Calculated properties

| formula | symmetry | theory | wavenumber of the lowest-lying optical phonon at the Brillouin zone centre (negative if imaginary) [cm^-1] |
|---|---|---|---|
| Ga2AlN2P | Cm | PET-OMAD-S (machine-learned potential) | 135.5 |